Computed values

Task: estimate the LDA+SOC result for a nanosheet of ReSSe in R3m, rhombohedral (thickness of 5 layers).
Answer: mean density of states in a window of roughly ±0.2 eV centred on E$_F$ 0.689 states/eV per atom

Task: estimate the LDA result for GeSi2C2Sn in P3m1.
Answer: mean density of states in a window of roughly ±0.4 eV centred on E$_F$ 0.128 states/eV per atom

Q: What does PBE give for the (001) surface of Zr in Fm-3m (9.1 Å film)?
A: The average nearest-neighbor distance is 3.090 angstrom, the film thickness (nucleus to nucleus) is 6.568 angstrom and the closest atom–atom distance is 3.090 angstrom.

Q: What does PBE give for C$_{Si}^{0}$ in SnSi$_4$C$_5$ in I$\bar{4}$, tetragonal (pure-element reservoirs, 40-atom supercell) (remark: doubtful: it includes the strain energy of another functional's geometry)?
A: The ΔE$_f$ is 3.2 eV.

Q: What does PBEsol give for Mn substituting for Mo in γ-MoC in P-6m2 (12.5% Mn)?
A: The mean density of states in a window of roughly ±0.4 eV centred on E$_F$ is 0.258 states/eV per atom.

Task: estimate the SCAN result for V$_{N}^{0}$ in ZnCa$_2$N$_2$ in I4/mmm, tetragonal (pure-element reservoirs, 25-atom supercell) (remark: doubtful: it includes the strain energy of another functional's geometry).
Answer: ΔE$_f$ 2.0 eV

Task: estimate the PBEsol result for Nb$_2$CN in P$\bar{3}$m1, trigonal.
Answer: mean atomic volume 11 Å^3/atom

Task: estimate the PBEsol result for the (100) surface of Co3Ag in Pmmn (4.1 Å film).
Answer: surface energy 1.8 J/m^2

Task: estimate the MACE-MPA-0 (machine-learned potential) result for Mg$_{Sc}$ (site 5 of 5) in Sc$_5$InN$_5$Sb in P3m1, trigonal (site fraction 1/15) (remark: doubtful: it relaxed to a cell whose proportions differ from the given one's by over 8%).
Answer: energy of substitution 2.4 eV

Task: estimate the PBE result for a thin (110)-oriented layer of In$_2$TeSe (parent-cubic {100} orientation, thickness of about 9 Å, with replacement of the outermost indium by manganese).
Answer: average nearest-neighbor distance 2.861 angstrom, vertical height h between the lowest and highest atoms 6.542 angstrom and nearest-neighbour separation between a substitutional atom and the host film 2.784 angstrom

Task: estimate the PBE result for a sheet of FeCl2 in R-3m (4 layers).
Answer: mean density of states in a window of roughly ±0.2 eV centred on E$_F$ 0.848 states/eV per atom, spin polarization around the Fermi energy -100 % and max. atomic spin moment m$_s$ 3.409 Bohr magnetons

Q: What does PBE give for C$_{i}^{0}$ in rock salt zirconium nitride in Fm$\bar{3}$m, cubic (in the zirconium-rich limit, using a cell of 32 atoms)?
A: The ΔE$_f$ is 4.1 eV.

Task: estimate the PBEsol result for TiSi$_3$C$_4$ (11$\bar{2}$0) in P3m1, trigonal (7.8 Å slab).
Answer: surface energy 2.5 J/m^2

Q: What does RPBE give for Ti$_3$CN$_2$ (001) in I4/mmm, tetragonal (19.1 Å slab)?
A: The mean density of states in a window of roughly ±0.2 eV centred on E$_F$ is 0.348 states/eV per atom.

Task: estimate the r2SCAN result for the (110) surface of CdHgSe2 in Pmn21 (11.4 Å film).
Answer: conduction band minimum below the vacuum level 4.7 eV

Q: What does r2SCAN give for P substituting for S (site 3 of 4) in HfZrS4 in P-3m1 (1 in 24) (remark: doubtful: the moment doesn't fit the electron count, so bands are partly filled on this k-mesh)?
A: The total spin magnetic moment of the cell is 0.625 Bohr magnetons and the max. atomic spin moment m$_s$ is 0.138 Bohr magnetons.

Task: estimate the PBE+D3(BJ) result for MoPI in P6$_3$mc, hexagonal.
Answer: calculated energy gap 0.0 eV

Task: estimate the HSE06@PBE result for a sheet of BiTeCl in P63mc (3 layers) (remark: doubtful).
Answer: IP 7.1 eV

Task: estimate the PBEsol result for SnAgAuCu in F$\bar{4}$3m, cubic.
Answer: mean atomic volume 17 Å^3/atom

Q: What does r2SCAN give for NiLaBN (100) in P4/nmm, tetragonal (7.5 Å slab)?
A: The mean density of states in a window of roughly ±0.2 eV centred on E$_F$ is 0.493 states/eV per atom.

Task: estimate the PBE result for fluorite-type lead fluoride (111) (6.9 Å slab).
Answer: surface energy 0.2 J/m^2

Task: estimate the PBE result for SnCSi6 in R3m.
Answer: enthalpy of formation 0.3 eV atom⁻¹

Task: estimate the LDA result for a nanosheet of silver tetrachloroaluminate in C2/m, monoclinic (1 layer thick).
Answer: conduction band minimum below the vacuum level 3.6 eV

Task: estimate the PBE result for V$_{Si}^{0}$ (site 2 of 7) in Ge$_3$Si$_7$ in P1, triclinic (in the germanium-rich limit, using a cell of 30 atoms) (remark: doubtful).
Answer: ΔE$_f$ 3.2 eV